L12 FePd3 [Pm-3m], Cu substituting for Pd, 1 in 24
functional: HSE12
electronic DOS in a window of about ±0.4 eV centered on the Fermi energy: 0.296 states/eV per atom
near-E_F spin polarization: -15.60 %
total magnetization of the cell: 36.22 μ_B
maximum spin magnetic moment on a single atom: 3.914 μ_B

Y5CS5 [C2/m]
functional: PBEsol
electronic DOS in a window of about ±0.4 eV centered on the Fermi energy: 0.193 states/eV per atom

NbAu2 [P6/mmm], zirconium replacing gold, 3.12% Zr-doped
functional: r2SCAN+SOC
electronic DOS in a window of about ±0.4 eV centered on the Fermi energy: 0.457 states/eV per atom

Ca2IrPd3Sn4 [P-4m2]
functional: SOGGA
electronic DOS in a window of about ±0.4 eV centered on the Fermi energy: 0.470 states/eV per atom

Zr2TaNbTe8 [P-3m1], neutral tellurium vacancy (site 3 of 4), cell size N_atoms = 36
functional: optB88-vdW
electronic DOS in a window of about ±0.4 eV centered on the Fermi energy: 0.583 states/eV per atom

TaMoS4 [Pmma]
functional: LDA
electronic DOS in a window of about ±0.4 eV centered on the Fermi energy: 0.493 states/eV per atom

HfSnS2Te2 [Cm], arsenic replacing tellurium (site 3 of 3), 1 of 12 replaced
functional: PBEsol
remark: doubtful: the average over energy may be far from the value at the Fermi level itself, and can even change the other way
electronic DOS in a window of about ±0.4 eV centered on the Fermi energy: 0.309 states/eV per atom

4Hb-TaS2, tellurium replacing tantalum (site 1 of 2), 8.33% Te-doped
functional: HISS
electronic DOS in a window of about ±0.4 eV centered on the Fermi energy: 0.446 states/eV per atom

Mg5Rh6Sn [C2/m], neutral rhodium vacancy (next to 6 Mg and 2 Sn), cell size N_atoms = 36
functional: PBEsol
electronic DOS in a window of about ±0.4 eV centered on the Fermi energy: 0.486 states/eV per atom

Pd2Au2Bi [P4/mbm], indium replacing gold, 1 of 12 replaced
functional: HSEsol
electronic DOS in a window of about ±0.4 eV centered on the Fermi energy: 0.322 states/eV per atom

Hf4Ti2Al3C3 [C2/c], Ge substituting for C (site 2 of 2), 1 in 6
functional: HISS
electronic DOS in a window of about ±0.4 eV centered on the Fermi energy: 0.296 states/eV per atom

Nb2C [P-3m1], antimony replacing niobium, 1 of 18 replaced
functional: rev-vdW-DF2
electronic DOS in a window of about ±0.4 eV centered on the Fermi energy: 0.440 states/eV per atom

Hf2NbCr2N5 [R3m], oxygen replacing nitrogen (next to 3 Hf and 3 Nb), 1 of 20 replaced
functional: r2SCAN
electronic DOS in a window of about ±0.4 eV centered on the Fermi energy: 0.282 states/eV per atom
near-E_F spin polarization: 14.12 %
total magnetization of the cell: 22.03 μ_B
maximum spin magnetic moment on a single atom: 2.605 μ_B

ScHfZr2N [P2/m], tungsten replacing scandium, 1 of 6 replaced
functional: mBEEF
electronic DOS in a window of about ±0.4 eV centered on the Fermi energy: 0.805 states/eV per atom

BaIrRhSi2 [I-4m2]
functional: PBEsol
electronic DOS in a window of about ±0.4 eV centered on the Fermi energy: 0.316 states/eV per atom

Ti3Pd5 [Ibam], neutral interstitial carbon atom, cell size N_atoms = 32
functional: LDA
electronic DOS in a window of about ±0.4 eV centered on the Fermi energy: 0.769 states/eV per atom

Sr3Ag2Ga7 [C2/m], neutral silver vacancy, cell size N_atoms = 36
functional: HSE06
electronic DOS in a window of about ±0.4 eV centered on the Fermi energy: 0.338 states/eV per atom

LaPt2ZnSi [P4/nmm], aluminum replacing zinc, 12.5% Al-doped
functional: HSE06
electronic DOS in a window of about ±0.4 eV centered on the Fermi energy: 0.552 states/eV per atom

HfCo6Ge4Si2 [P312]
functional: OFR2
remark: doubtful: the cells may differ in a second way, such as a distortion that only some of them made, so their differences needn't come from the stated change
electronic DOS in a window of about ±0.4 eV centered on the Fermi energy: 0.606 states/eV per atom

Nb4MoGe3 [C2/c], neutral molybdenum on the germanium site (next to 2 Ge and 8 Nb), cell size N_atoms = 32
functional: PBEsol
electronic DOS in a window of about ±0.4 eV centered on the Fermi energy: 0.575 states/eV per atom

WPd4 [R-3m]
functional: r2SCAN
electronic DOS in a window of about ±0.4 eV centered on the Fermi energy: 1.060 states/eV per atom

Sr4Pt2Cd6Al5Ga3 [Fmm2]
functional: LDA
electronic DOS in a window of about ±0.4 eV centered on the Fermi energy: 0.444 states/eV per atom

Y2FeAl4Ge2 [I4/mmm], neutral germanium on the aluminum site, cell size N_atoms = 36
functional: HSE06
electronic DOS in a window of about ±0.4 eV centered on the Fermi energy: 0.262 states/eV per atom

W2Rh9Zn [P4/mmm], cobalt replacing rhodium (site 4 of 4), 5.56% Co-doped
functional: PBEsol
electronic DOS in a window of about ±0.4 eV centered on the Fermi energy: 0.804 states/eV per atom

ZrTiGeSi3 [C2221], neutral Zr vacancy, 36-atom cell
functional: LDA
electronic DOS in a window of about ±0.4 eV centered on the Fermi energy: 0.440 states/eV per atom

TiIrCo4 [F-43m], Cu substituting for Co, 1 in 16
functional: r2SCAN
remark: doubtful
electronic DOS in a window of about ±0.4 eV centered on the Fermi energy: 0.943 states/eV per atom
near-E_F spin polarization: -46.27 %
total magnetization of the cell: 26.02 μ_B
maximum spin magnetic moment on a single atom: 1.901 μ_B

Zr3Cr8Al [P3m1], neutral chromium vacancy (site 2 of 4), cell size N_atoms = 36
functional: r2SCAN+rVV10
electronic DOS in a window of about ±0.4 eV centered on the Fermi energy: 0.938 states/eV per atom

Co3Cu [P-6m2]
functional: HLE17
electronic DOS in a window of about ±0.4 eV centered on the Fermi energy: 0.815 states/eV per atom
near-E_F spin polarization: -73.83 %
maximum spin magnetic moment on a single atom: 1.725 μ_B

Nb2VMo [F-43m], zirconium replacing vanadium, 1 of 8 replaced
functional: vdW-DF3-opt2
electronic DOS in a window of about ±0.4 eV centered on the Fermi energy: 1.213 states/eV per atom

hexagonal PtSn, manganese replacing platinum, 6.25% Mn-doped
functional: PBEsol
electronic DOS in a window of about ±0.4 eV centered on the Fermi energy: 0.403 states/eV per atom
near-E_F spin polarization: -5.22 %
total magnetization of the cell: 2.567 μ_B
maximum spin magnetic moment on a single atom: 2.845 μ_B

Y3As2Bi [P-3m1], neutral bismuth on the arsenic site, cell size N_atoms = 24
functional: HSEsol
electronic DOS in a window of about ±0.4 eV centered on the Fermi energy: 0.134 states/eV per atom

Mg5YPt [Cmcm], cadmium replacing magnesium (10-fold site), 1 of 30 replaced
functional: HSE06
electronic DOS in a window of about ±0.4 eV centered on the Fermi energy: 0.403 states/eV per atom